Calculated properties

## low-density amorphous structure of InGaZnO₄ at 5.24 grams per cubic centimetre, O atom (bonded to 2 Ga and 1 Zn; 3.86 Å from the defect) at an O vacancy (charge +2; the missing O was bonded to 1 In, 1 Ga and 1 Zn; nearest metals In at 2.6 Å, Zn at 2.9 Å and Zn at 3.4 Å)
r²SCAN results
remark: not checked against measurements; a learned potential made the glass; includes a lasting rearrangement of the glass; without the cell's charged background, about 0.2 eV higher per unit of positive charge; with the core hole its sign may differ
O 1s binding energy shift without final-state effects, relative to the O average in the defect-free film: 0.17 eV
ΔEB(O 1s, initial state) with respect to the same site in the defect-free cell: 0.16 eV